Simulation summary

At the HSE06 level, a neutral Rb vacancy (V<sub>Rb</sub>) in Rb<sub>2</sub>Zn<sub>3</sub>O<sub>4</sub> (No. 15) (36-atom cell, from the pure elements) (remark: doubtful: it includes the strain energy of another functional's geometry) shows an energy of formation of 3.37 eV. At the r2SCAN+rVV10+SOC level, a neutral Nb vacancy in NbRh7 (Fm-3m) (32-atom cell, Nb-rich) shows an energy of formation of 2.90 eV.